gaseous Ti(OH)4 was studied in PBE0-D3(BJ), where its R(Ti-O), central atom-ligand equals 1.802 Å, its intrinsic atomic orbital (IAO) charge of the central Ti atom equals 1.58 e and its atoms-in-molecules (AIM) charge of the central Ti atom equals 2.36 e.

Within B3LYP-D4/C-PCM, the second intermediate in the cleavage of the Ti–O bond of the TiO2 cluster model Ti(OH)2F-OTi(OH)3 by HF2⁻ in aqueous solution (3 further explicit waters, etchant at 1 mol/L, a path on which the metal first binds the new group; at this point: with the bond whole and a new group other than water on the metal) is found to have a Ti–O(leaving group) distance of 1.888 Å.

the transition state in the aqueous cleavage of the Ti-O bond of Ti(OH)3-OTi(OH)3 (a cluster model of TiO2) by OH⁻ (3 further explicit waters, etchant at 1 mol/L, hydrolysis; at this point: Ti-O breaks) was studied in B3LYP-D4/C-PCM, where its Ti–O(leaving group) distance equals 2.800 Å and its magnitude of the imaginary vibrational frequency equals 86 cm^-1.

the first transition structure for scission of the Ti-O bond of Ti(OH)3-OTi(OH)3, a molecular model of TiO2, by the Cl⁻ ion in water (3 further explicit waters, etchant at 1 mol/L, a path on which the metal first binds the new group; at this point: Ti-Cl forms) was studied in B3LYP-D4/C-PCM, where its Ti–O(leaving group) distance equals 1.927 Å, its magnitude of the imaginary vibrational frequency equals 58 cm^-1, its internuclear distance of the nascent Ti–Cl bond equals 3.166 Å and its entering group–reaction centre–leaving group angle equals 83 °.

the second transition state in the aqueous cleavage of the Ti-O bond of Ti(OH)3-OTi(OH)3 (a cluster model of TiO2) by two HF (3 further explicit waters, etchant at 1 mol/L, its parts already together, a path on which the metal first binds the new group; at this point: 2 H transfers) was studied in B3LYP-D4/C-PCM, where its Ti–O(leaving group) distance equals 1.843 Å and its magnitude of the imaginary vibrational frequency equals 126 cm^-1.

the first intermediate in the aqueous cleavage of the Ti-O bond of Ti(OH)2F-OTi(OH)3 (a cluster model of TiO2) by HF with H3O⁺ (3 further explicit waters, etchant at 1 mol/L, its parts already together, a path on which the metal first binds the new group; at this point: with the bond whole and a new group other than water on the metal) was studied in B3LYP-D4/C-PCM, where its Ti–O(leaving group) distance equals 1.765 Å.

Within B3LYP-D4/C-PCM, the transition state in the aqueous cleavage of the Ti-O bond of Ti(OH)3-OSi(OH)3 (a cluster model of a silicate of Ti) by OH⁻ (3 further explicit waters, etchant at 1 mol/L, hydrolysis; at this point: Ti-O breaks) (remark: the vibrations don't confirm a saddle) is found to have a Ti–O(leaving group) distance of 2.663 Å and a magnitude of the imaginary vibrational frequency of 23 cm^-1.

the first transition state in TiO2 etching by aqueous HF with H3O⁺, modeled as Ti-O bond breaking in the TiF3-OTi(OH)3 cluster (3 further explicit waters, etchant at 1 mol/L, its parts already together, a path on which the metal first binds the new group; at this point: Ti-F forms and H transfer) was studied in B3LYP-D4/C-PCM, where its Ti–O(leaving group) distance equals 1.804 Å, its magnitude of the imaginary vibrational frequency equals 81 cm^-1, its internuclear distance of the nascent Ti–F bond equals 2.794 Å and its entering group–reaction centre–leaving group angle equals 74 °.

Within B3LYP-D4/C-PCM, the transition state in the aqueous cleavage of the Ti-O bond of Ti(OH)3-OTi(OH)3 (a cluster model of TiO2) by acid hydrolysis with H3O⁺ (3 further explicit waters, etchant at 1 mol/L, hydrolysis; at this point: Ti-O breaks) is found to have a Ti–O(leaving group) distance of 2.957 Å and a magnitude of the imaginary vibrational frequency of 84 cm^-1.

Within B3LYP-D4/C-PCM, the fourth intermediate in the aqueous cleavage of the Ti-O bond of Ti(OH)2F-OTi(OH)3 (a cluster model of TiO2) by H2O2 (keeping its O-O bond) (3 further explicit waters, etchant at 1 mol/L, a path on which the metal first binds the new group; at this point: with the bond whole and a new group other than water on the metal) is found to have a Ti–O(leaving group) distance of 2.006 Å.

Within B3LYP-D4/C-PCM, the fifth transition state in the aqueous cleavage of the Ti-O bond of Ti(OH)2F-OTi(OH)3 (a cluster model of TiO2) by H2O2 (keeping its O-O bond) (3 further explicit waters, etchant at 1 mol/L, a path on which the metal first binds the new group; at this point: Ti-O breaks) is found to have a Ti–O(leaving group) distance of 2.832 Å and a magnitude of the imaginary vibrational frequency of 82 cm^-1.

Within B3LYP-D4/C-PCM, the first intermediate in the cleavage of the Ti–O bond of the TiO2 cluster model Ti(OH)3-OTi(OH)3 by H2PO4⁻ in water (3 further explicit waters, etchant at 1 mol/L, a path on which the metal first binds the new group; at this point: with the bond whole and a new group other than water on the metal) is found to have a Ti–O(leaving group) distance of 1.796 Å.

the first transition state in the aqueous cleavage of the Ti-O bond of Ti(OH)3-OTi(OH)3 (a cluster model of TiO2) by HO2⁻ (keeping its O-O bond) (3 further explicit waters, etchant at 1 mol/L, a path on which the metal first binds the new group; at this point: Ti-O forms) was studied in B3LYP-D4/C-PCM, where its Ti–O(leaving group) distance equals 1.891 Å, its magnitude of the imaginary vibrational frequency equals 79 cm^-1, its internuclear distance of the nascent Ti–O bond equals 2.981 Å and its entering group–reaction centre–leaving group angle equals 74 °.

the first intermediate in the aqueous cleavage of the Ti-O bond of Ti(OH)3-OTi(OH)3 (a cluster model of TiO2) by two HF (3 further explicit waters, etchant at 1 mol/L, its parts already together, a path on which the metal first binds the new group; at this point: with the bond whole and a new group other than water on the metal) was studied in B3LYP-D4/C-PCM, where its Ti–O(leaving group) distance equals 1.832 Å, its new Ti–F bond length equals 2.323 Å and its new bond–leaving group bond angle equals 79 °.

Within B3LYP-D4/C-PCM, the second transition state in the aqueous cleavage of the Ti-O bond of Ti(OH)3-OSi(OH)3 (a cluster model of a silicate of Ti) by HF (3 further explicit waters, etchant at 1 mol/L, a path on which the metal first binds the new group; at this point: H transfer) is found to have a Ti–O(leaving group) distance of 2.074 Å and a magnitude of the imaginary vibrational frequency of 601 cm^-1.

the second intermediate in the aqueous cleavage of the Ti-O bond of Ti(OH)3-OTi(OH)3 (a cluster model of TiO2) by NH3 (3 further explicit waters, etchant at 1 mol/L, a path on which the metal first binds the new group; at this point: with the bond whole and a new group other than water on the metal) was studied in B3LYP-D4/C-PCM, where its Ti–O(leaving group) distance equals 2.039 Å, its new Ti–N bond length equals 2.215 Å and its new bond–leaving group bond angle equals 173 °.

Within B3LYP-D4/C-PCM, the third transition state of the Ti-O bond rupture mechanism in the wet etching of TiO2 by aqueous H2PO4⁻ (cluster model Ti(OH)3-OTi(OH)3) (3 further explicit waters, etchant at 1 mol/L, a path on which the metal first binds the new group; at this point: 2 H transfers) is found to have a Ti–O(leaving group) distance of 2.004 Å and a magnitude of the imaginary vibrational frequency of 881 cm^-1.

gaseous Ti(OH)3 (name: trihydroxotitanium) was studied in ωB97X-D3(BJ), where its central atom–ligand distance d(Ti–O) equals 1.811 Å and its O–Ti–O angle equals 120 °.

the second intermediate in the cleavage of the Ti–O bond of the TiO2 cluster model Ti(OH)3-OTi(OH)3 by H2PO4⁻ in aqueous solution (3 further explicit waters, etchant at 1 mol/L, a path on which the metal first binds the new group; at this point: with the bond whole and a new group other than water on the metal) was studied in B3LYP-D4/C-PCM, where its Ti–O(leaving group) distance equals 1.842 Å.

Within PBE0-D3(BJ), gaseous Ti(OSiMe3)4 is found to have a R(Ti-O), central atom-ligand of 1.794 Å, an intrinsic atomic orbital (IAO) charge of the central Ti atom of 1.55 e and an atoms-in-molecules (AIM) charge of the central Ti atom of 2.36 e.

the fifth transition state in the aqueous cleavage of the Ti-O bond of Ti(OH)3-OTi(OH)3 (a cluster model of TiO2) by H2O2 (keeping its O-O bond) (3 further explicit waters, etchant at 1 mol/L, a path on which the metal first binds the new group; at this point: Ti-O breaks) was studied in B3LYP-D4/C-PCM, where its Ti–O(leaving group) distance equals 2.903 Å and its magnitude of the imaginary vibrational frequency equals 81 cm^-1.

Within ωB97X-D3(BJ), the protonolysis reaction TiCl4(g) + HCOOH(g) → Ti(HCOO)Cl3(g) + HCl(g) is found to have a length of the newly formed Ti–O bond in the first product of 2.00 Å, a MBO(Ti–O) for the new bond in the first product of 1.17, a net atomic charge of Ti in the first product by Hirshfeld partitioning of 0.47 e, a r(H–Cl) for the bond formed in the second product of 1.28 Å and a Mayer bond order of the new H-Cl bond in the second product of 0.99.

the gas-phase protolysis TiF4 + CH3OH → Ti(CH3O)F3 + HF was studied in ωB97X-D3(BJ), where its length of the newly formed Ti–O bond in the first product equals 1.73 Å, its MBO(Ti–O) for the new bond in the first product equals 1.05, its net atomic charge of Ti in the first product by Hirshfeld partitioning equals 0.78 e, its r(H–F) for the bond formed in the second product equals 0.93 Å and its Mayer bond order of the new H-F bond in the second product equals 0.97.

Within ωB97X-D3(BJ), gaseous TiOF⁺ (singlet, cation of: fluorooxotitanium) is found to have a Ti-O internuclear distance of 1.543 Å, a Ti-F internuclear distance of 1.722 Å and an angle between the Ti–F and Ti–O bonds of 109 °.

Within ωB97X-D3(BJ), gaseous Ti(OMe)2 (name: dimethoxotitanium) is found to have a central atom–ligand distance d(Ti–O) of 1.820 Å and an O–Ti–O angle of 166 °.

the fourth intermediate in the aqueous cleavage of the Ti-O bond of Ti(OH)3-OTi(OH)3 (a cluster model of TiO2) by HO2⁻ (keeping its O-O bond) (3 further explicit waters, etchant at 1 mol/L, a path on which the metal first binds the new group; at this point: with the bond whole and a new group other than water on the metal) was studied in B3LYP-D4/C-PCM, where its Ti–O(leaving group) distance equals 2.134 Å.

the first transition structure for scission of the Ti-O bond of Ti(OH)3-OTi(OH)3, a molecular model of TiO2, by the F⁻ ion in water (3 further explicit waters, etchant at 1 mol/L, a path on which the metal first binds the new group; at this point: Ti-F forms) was studied in B3LYP-D4/C-PCM, where its Ti–O(leaving group) distance equals 1.834 Å, its magnitude of the imaginary vibrational frequency equals 125 cm^-1, its internuclear distance of the nascent Ti–F bond equals 2.719 Å and its entering group–reaction centre–leaving group angle equals 82 °.

Within B3LYP-D4/C-PCM, the first intermediate in the aqueous cleavage of the Ti-O bond of Ti(OH)2F-OTi(OH)3 (a cluster model of TiO2) by HCl (3 further explicit waters, etchant at 1 mol/L, its parts already together, a path on which the metal first binds the new group; at this point: with the bond whole and a new group other than water on the metal) is found to have a Ti–O(leaving group) distance of 1.787 Å, a new Ti–Cl bond length of 2.382 Å and a new bond–leaving group bond angle of 95 °.

Within ωB97X-D3(BJ), gaseous Ti(O)H2 (name: dihydridooxotitanium) is found to have a Ti-O internuclear distance of 1.580 Å, a central atom–ligand distance d(Ti–H) of 1.723 Å, a H–Ti–H angle of 118 ° and an angle between the Ti–H and Ti–O bonds of 109 °.

Within ωB97X-D3(BJ), the gas-phase ligand exchange Ti(CH3CH(CH3)O)4 + AlH3 → TiH(CH3CH(CH3)O)3 + AlH2(CH3CH(CH3)O) is found to have a d(Ti-O) for the reacting bond of reactant 1 of 1.80 Å, a Mayer bond index for the Ti-O bond that reacts in the first reactant of 0.97, a first reactant's Hirshfeld charge on titanium of 0.60 e, a bond distance d(Al–H) (reactant 2, reacting bond) of 1.59 Å, an Al–H Mayer bond order in the second reactant (reacting bond) of 0.95 and an Al Hirshfeld charge (reactant 2) of 0.49 e.

Within B3LYP-D4/C-PCM, the transition state in the aqueous cleavage of the Ti-O bond of Ti(OH)3-OTi(OH)3 (a cluster model of TiO2) by water (helped by NH3) (3 further explicit waters, etchant at 1 mol/L, hydrolysis; at this point: Ti-O breaks) is found to have a Ti–O(leaving group) distance of 2.805 Å and a magnitude of the imaginary vibrational frequency of 102 cm^-1.

Within B3LYP-D4/C-PCM, the second intermediate in the aqueous cleavage of the Ti-O bond of TiF3-OTi(OH)3 (a cluster model of TiO2) by F⁻ (3 further explicit waters, etchant at 1 mol/L, a path on which the metal first binds the new group; at this point: with the bond whole and a new group other than water on the metal) is found to have a Ti–O(leaving group) distance of 2.025 Å.